DFT results

crystal, symmetry, functional, result
CsNpTe₂, "R3̄m, no. 166", r²SCAN+rVV10 shifted to the HSE06 gap, ordinary refractive index at 589 nm 3.22; refractive index along the c axis at 589 nm 2.54
Ti₂Ir₂BiSb, "Pm, no. 6", r²SCAN shifted to the HSE06 gap, refractive index n at 43° from [100] (λ = 589 nm) 4.93; real part of the refractive index for E ∥ b at 589 nm 4.95; 589 nm refractive index for polarization 23° off the c-axis 4.95
HoYO₂Te, "P2₁/m, no. 11", r²SCAN shifted to the HSE06 gap, index of refraction for 589 nm light polarized perpendicular to the bc-plane 2.41; real part of the refractive index for E ∥ b at 589 nm 2.47; refractive index along the c axis at 589 nm 2.58
Sr₂YSbO₆, "R3̄, no. 148", r²SCAN shifted to the HSE06 gap, ordinary refractive index at 589 nm 1.90; refractive index along the c axis at 589 nm 1.88
MgTi4(PO4)6, R-3, r²SCAN shifted to the HSE06 gap, ordinary refractive index at 589 nm 1.87; refractive index along the c axis at 589 nm 1.85
RbBaYCl₆, "P3̄1c, no. 163", r²SCAN+rVV10 shifted to the HSE06 gap, ordinary refractive index at 589 nm 1.65; refractive index along the c axis at 589 nm 1.62
MnSn₄Te₅, "I4, no. 79", r²SCAN+rVV10 shifted to the HSE06 gap, ordinary refractive index at 589 nm 4.66; refractive index along the c axis at 589 nm 3.68
Rb2SrUS4, P2/m, r²SCAN+rVV10 shifted to the HSE06 gap, 589 nm refractive index for polarization 42° off the c-axis 2.00; refractive index n at 25° from [100] (λ = 589 nm) 2.12; real part of the refractive index for E ∥ b at 589 nm 2.19
CsSrIrH₆, "P312, no. 149", r²SCAN shifted to the HSE06 gap+SOC, ordinary refractive index at 589 nm 1.83; refractive index along the c axis at 589 nm 1.81
Li₂HgI₄, "I4̄2m, no. 121", r²SCAN shifted to the HSE06 gap+SOC, ordinary refractive index at 589 nm 2.21; refractive index along the c axis at 589 nm 2.16
Ba2PmPaS6, P21/c, r²SCAN+rVV10 shifted to the HSE06 gap, index of refraction for 589 nm light polarized perpendicular to the bc-plane 2.52; refractive index along the c axis at 589 nm 2.53; real part of the refractive index for E ∥ b at 589 nm 2.54
GaGeAsS, "P3m1, no. 156", r²SCAN+rVV10 shifted to the HSE06 gap, ordinary refractive index at 589 nm 3.36; refractive index along the c axis at 589 nm 3.20
NiMnO₂(OH), "Cmc2₁, no. 36", r²SCAN+U shifted to the HSE06 gap, index of refraction for a-polarized light (589 nm) 2.21; real part of the refractive index for E ∥ b at 589 nm 2.13; refractive index along the c axis at 589 nm 1.95
MgSbF5, P21/c, r²SCAN shifted to the HSE06 gap, refractive index at 589 nm normal to the ab plane 1.59; real part of the refractive index for E ∥ b at 589 nm 1.62; index of refraction for a-polarized light (589 nm) 1.63
K₂TiI₄Cl₂, "C2/m, no. 12", r²SCAN+rVV10 shifted to the HSE06 gap, refractive index at 589 nm nearly parallel to a* 2.35; 589 nm refractive index for polarization 9° off the c-axis 2.98; real part of the refractive index for E ∥ b at 589 nm 3.57
MgGa₂Te₄, "I4̄, no. 82", r²SCAN+rVV10 shifted to the HSE06 gap, ordinary refractive index at 589 nm 3.18; refractive index along the c axis at 589 nm 3.23